Computed values

formula	symmetry	method	ΔH_mix relative to NiSn2 (Fm-3m) and NiGe2 (Fm-3m) [meV atom⁻¹]
NiSnGe	No. 216	AM05	30.92